rev-vdW-DF2 gives CH3C(C)CHC(C)CH3(a) → CH3C(C)CHCCH3(a) + C(a) on the ruthenium (0001) surface a TS bond distance of the cleaving C–C bond of 2.29 Å, a magnitude of the imaginary frequency at the transition state in the rigid-slab approximation of 102 cm-1, a net Bader charge of the adsorbate at the transition state of -1.15 e and a ΔZPE‡ (forward) of -0.09 eV.
rev-vdW-DF2 predicts that the step with initial state cyclo[CCHCH(O)CHCHCH]* and final state CHCHCHCCHCHO* on Ir (111) has a TS bond distance of the cleaving C–C bond of 2.10 Å, a magnitude of the imaginary frequency at the transition state in the rigid-slab approximation of 403 cm-1, a net Bader charge of the adsorbate at the transition state of -0.60 e and a ΔZPE‡ (forward) of -0.09 eV.
rev-vdW-DF2 predicts that the reaction CHCC* → CH* + C2* on W(110) has a TS bond distance of the cleaving C–C bond of 1.90 Å, a magnitude of the imaginary frequency at the transition state in the rigid-slab approximation of 427 cm-1, a net Bader charge of the adsorbate at the transition state of -2.14 e and a ΔZPE‡ (forward) of -0.05 eV.
rev-vdW-DF2 gives breakdown of CHCC already adsorbed on Co/Si-terminated CoSi2(110) into CH* and C2* a TS bond distance of the cleaving C–C bond of 2.26 Å, a magnitude of the imaginary frequency at the transition state in the rigid-slab approximation of 340 cm-1, a net Bader charge of the adsorbate at the transition state of -3.04 e and a ΔZPE‡ (forward) of -0.07 eV.
rev-vdW-DF2 predicts that the reaction CHCHCCHCH* → CHCHCCH* + CH* on Cu(111) has a TS bond distance of the cleaving C–C bond of 2.15 Å, a magnitude of the imaginary frequency at the transition state in the rigid-slab approximation of 303 cm-1, a net Bader charge of the adsorbate at the transition state of -1.22 e and a ΔZPE‡ (forward) of -0.09 eV.
rev-vdW-DF2 predicts that the reaction C2H2* → 2 CH* on Rh(211) (remark: a much lower path may exist) has a TS bond distance of the cleaving C–C bond of 2.31 Å, a magnitude of the imaginary frequency at the transition state in the rigid-slab approximation of 213 cm-1, a net Bader charge of the adsorbate at the transition state of -0.49 e and a ΔZPE‡ (forward) of -0.07 eV.
rev-vdW-DF2 predicts that the reaction CHCCC* → CHC* + C2* on Mo(110) has a TS bond distance of the cleaving C–C bond of 1.91 Å, a magnitude of the imaginary frequency at the transition state in the rigid-slab approximation of 366 cm-1, a net Bader charge of the adsorbate at the transition state of -2.38 e and a ΔZPE‡ (forward) of -0.04 eV.
rev-vdW-DF2 predicts that the bond scission of adsorbed CH3CCH that gives CH3C* and CH* on the Si-terminated (110) surface of Mo3Si has a TS bond distance of the cleaving C–C bond of 2.17 Å, a magnitude of the imaginary frequency at the transition state in the rigid-slab approximation of 279 cm-1, a net Bader charge of the adsorbate at the transition state of -1.80 e and a ΔZPE‡ (forward) of -0.09 eV.